{"formula": "B1 magnesium oxide", "case": "oxygen self-interstitial, charge +1, spin 1/2, about C2h symmetry, nucleus: O with 6 Mg at 2.09 to 2.17 Å, 2.43 Å from the atom with the most spin, mean of 2 alike", "xc": "r2SCAN on HSE06 geometries", "quadrupole coupling eQVzz/h of ¹⁷O [MHz]": -0.33, "net spin on the atom (in its Voronoi cell) [electrons]": 0.057}
{"formula": "monoclinic ZrO2", "sg": "P21/c", "case": "Cr migration by the interstitial mechanism, path: the lowest for long-range travel along one line, charge +3", "xc": "r²SCAN", "remark": "a rival form or path lies close; the supercell may bias an open shell's anisotropy; not checked against measurements", "slope of the migration barrier with tensile biaxial strain in the (001) plane [meV/%]": -70, "slope of the migration barrier with tensile strain under uniaxial stress along [100] [meV/%]": 43}
{"formula": "gas-phase dissociation HfCl(OMe)⁺ → Hf(OMe) + Cl⁺", "xc": "ωB97M-V//ωB97X-D3(BJ)", "remark": "not checked against measurements", "dissociation energy at 0 K [eV]": 11.26}
{"formula": "a free-standing (100) film of 8 cation layers cut from polar orthorhombic (Pca21) HfO2", "case": "polar axis c, in-plane lattice relaxed, with areas as cut, bare", "xc": "LDA on r2SCAN+rVV10 geometries", "remark": "not checked against measurements", "surface energy (mean of both faces) [J/m²]": 1.73, "energy relative to the bulk monoclinic (P21/c) phase [meV per cation]": 390.2, "energy of the crystal that it was cut from relative to the bulk monoclinic (P21/c) phase [meV per cation]": 48.6, "magnitude of the difference between its faces' vacuum levels [eV]": 0.00}